Simulation summary

Q: What does r2SCAN+U ΔSCF give for YAl3Se6 (space group No. 163)?
A: The Ce³⁺ Stokes shift is 0.13 eV.

Q: What does r2SCAN+U ΔSCF give for La2LuAlSi2O10 (space group No. 2) (remark: in a strongly distorted host)?
A: The Ce³⁺ Stokes shift is 0.22 eV.

Q: What does PBEsol ΔSCF give for CaGd2Al4SiO12 (space group I41/acd)?
A: The Ce³⁺ Stokes shift is 0.26 eV.

Task: estimate the r2SCAN+U ΔSCF result for Sr3SiO5 (space group P4/ncc).
Answer: Ce³⁺ Stokes shift 0.44 eV